Calculated properties

At the PBEsol level, Cd2SbI (space group I-42d) (remark: doubtful) shows an average ε_∞ of 9.054 and a mean long-wavelength refractive index of 3.009.

According to PBEsol, ScNiCuZn (space group F-43m) has an electron-phonon resistivity at 300 K of 22 μΩ·cm.

According to HSEsol, Ti2Mo2N3 (space group I4/mmm) has a DOS near E_F (about ±0.2 eV) of 0.290 states/eV per atom.

At the MACE-MPA-0 (machine-learned potential) level, Y2In2GaN5 (space group R-3m) shows a VRH shear modulus G of 59.28 GPa, a VRH-averaged elastic modulus E of 157.3 GPa, a single-crystal elastic constant C11 of 254.1 GPa, a single-crystal elastic constant C12 of 121.2 GPa, a single-crystal elastic constant C13 of 81.11 GPa and a single-crystal elastic constant C33 of 290.6 GPa.

At the TM level, Be3ZnS2Se2 (space group R3m) (-1.5% isotropic strain within the (0001) plane) shows a cell volume per atom of 16 Å³/atom.

At the TPSS level, HfZrW4 (space group F-43m) shows a cell volume per atom of 18 Å³/atom.

At the r²SCAN+rVV10 level, NbMoSeTe3 (space group P3m1) (-1.5% isotropic strain within the (0001) plane) shows an out-of-plane strain normal to (0001) of 0.650 %.

According to r²SCAN+SOC, K2RbPS4 (space group I-42m) has a conduction-band effective mass of 0.82 mₑ.

According to MACE-MPA-0 (machine-learned potential), VInBiF6 (space group P3) (remark: doubtful: it relaxed to a cell whose proportions differ from the given one's by over 8%; without LO-TO splitting) has a highest Γ-point phonon frequency of 371 cm⁻¹.

At the PBEsol level, BaVNiAs2 (space group I-4m2) shows a single-crystal elastic constant C13 of 54.07 GPa, a single-crystal elastic constant C33 of 93.61 GPa, a single-crystal elastic constant C44 of 40.32 GPa, a maximum local spin moment of 1.059 Bohr magnetons, an isotropic Poisson ratio (VRH) of 0.277 and a longitudinal acoustic velocity (polycrystalline average) of 4.372 km s⁻¹.

At the LAK level, LiIn2AsS2 (space group I-4m2) shows a directionally averaged hole effective mass (harmonic mean) of 0.398 mₑ.

According to r²SCAN, Hf2CuC (space group P63/mmc) has a cell volume per atom of 15 Å³/atom.

According to BEEF-vdW, Zr3Rh2NiGa3 (space group P-62m) has a DOS near E_F (about ±0.2 eV) of 0.570 states/eV per atom.

At the PBEsol level, Cu2InGaO4 (space group Pnnm) shows a formation enthalpy of -1.2 eV atom⁻¹.

At the HSE06 level, ordered Ta0.5Nb0.5Mo (space group C2/m) shows a theoretical band gap of 0.0 eV.

At the PBEsol level, Ba2Ga4TeSe7 (space group Pm) shows a directionally averaged hole effective mass (harmonic mean) of 0.737 mₑ, a VRH shear modulus G of 15.59 GPa, a VRH-averaged elastic modulus E of 39.57 GPa, a highest zone-center phonon frequency of the computed cell of 280.2 cm⁻¹, a mixing energy relative to BaGa2Te4 and BaGa2Se4 in the Cccm structure of 6.433 meV atom⁻¹ and an isotropic Poisson ratio (VRH) of 0.269.